DFT results

1. GaAl3Co2Ir4Hf2Ti4 (Fmm2): HSE06 DOS within ~0.4 eV of EF 0.365 states/eV per atom, Ti2HfIr2CoAl2–Ti2HfIr2CoGa2 mixing energy (P-4m2 endmembers as reference) -0.427 meV/atom
2. TaCaBa2O6 (C2/m), substitutional sodium impurity at the calcium site, 1 out of 4: r2SCAN DOS within ~0.4 eV of EF 0.934 states/eV per atom
3. Ru2LaSrGe2 (P4mm), substitutional zinc impurity at the germanium site (site 1 of 2), 1 out of 8: HSE06 DOS within ~0.4 eV of EF 0.466 states/eV per atom
4. BiSr5As2 (Fmmm), substitutional antimony impurity at the arsenic site, 1 out of 8: PBEsol DOS within ~0.4 eV of EF 0.313 states/eV per atom
5. LaCa3Sr2Te6 (C2/m), neutral lanthanum-on-strontium antisite defect, 36-atom simulation cell: HSE06 DOS within ~0.4 eV of EF 0.252 states/eV per atom
6. Zr3SiN (Cmcm), substitutional germanium impurity at the silicon site, 1 out of 6: HSE06 DOS within ~0.4 eV of EF 0.359 states/eV per atom
7. Al2Ti5C3 MAX phase, substitutional germanium impurity at the aluminum site, 1 out of 8: HSE06 DOS within ~0.4 eV of EF 0.242 states/eV per atom
8. In4NAs2Sb (R3m): rev-vdW-DF2 DOS within ~0.4 eV of EF 0.135 states/eV per atom
9. Cu5Co3Ru2 (P-6m2), substitutional silver impurity at the copper site (site 1 of 3), 20% Ag-doped: HSE06 DOS within ~0.4 eV of EF 0.395 states/eV per atom, degree of spin polarisation around EF -31.06 %, total spin magnetic moment of the cell 8.788 μB, largest single-site spin moment (m_max) 2.261 μB
10. Mo3NbS4Se4 (P-6m2), substitutional iodine impurity at the selenium site (next to 3 Nb), 1 out of 16: optB86b-vdW DOS within ~0.4 eV of EF 0.198 states/eV per atom
11. Sn5Ag6Ca3Si (Fmm2): HSE06 DOS within ~0.4 eV of EF 0.296 states/eV per atom, CaAg2Si2–CaAg2Sn2 mixing energy (I4/mmm endmembers as reference) 11.52 meV/atom
12. Sc2Zr2Fe2Si3Ge (Cm): PBEsol DOS within ~0.4 eV of EF 0.699 states/eV per atom, ScZrFeGe2–ScZrFeSi2 mixing energy (C2/m endmembers as reference) 16.56 meV/atom
13. CuRuSrO5 (C2/c): optB88-vdW DOS within ~0.4 eV of EF 0.676 states/eV per atom
14. V2Zr5C2N5 (P1), neutral nitrogen vacancy (site 5 of 5), 28-atom simulation cell: HSE12 (remark: doubtful: the cells may differ in a second way, such as a distortion that only some of them made, so their differences needn't come from the stated change) DOS within ~0.4 eV of EF 0.231 states/eV per atom
15. Ag5Cu3 (R-3m), Mg substituting for Ag (site 2 of 3), 1 in 20: BEEF-vdW DOS within ~0.4 eV of EF 0.285 states/eV per atom
16. Cr2WV (P4/mmm), substitutional molybdenum impurity at the tungsten site, 1 out of 8: PBEsol DOS within ~0.4 eV of EF 0.611 states/eV per atom
17. Sr6RhPt (P-31c): optB88-vdW DOS within ~0.4 eV of EF 0.552 states/eV per atom
18. Cr2Zr3N5 (C2/m): PBEsol DOS within ~0.4 eV of EF 0.350 states/eV per atom, degree of spin polarisation around EF -25.39 %, largest single-site spin moment (m_max) 1.900 μB
19. RhRuNbSc (F-43m), neutral ruthenium-on-scandium antisite defect, 32-atom simulation cell: HSE06 DOS within ~0.4 eV of EF 0.492 states/eV per atom
20. Pd6ZnBi (P4/mmm), Sb substituting for Bi, 1 in 4: r2SCAN DOS within ~0.4 eV of EF 0.650 states/eV per atom
21. Ag6BaP2 (P4/mmm): PBEsol DOS within ~0.4 eV of EF 0.287 states/eV per atom
22. ZnPdRhMg (F-43m): BEEF-vdW DOS within ~0.4 eV of EF 0.315 states/eV per atom
23. Al6Au3Co (P3m1): optB88-vdW DOS within ~0.4 eV of EF 0.246 states/eV per atom
24. Ca4AlSn3 (I4/mcm): r2SCAN+SOC DOS within ~0.4 eV of EF 0.228 states/eV per atom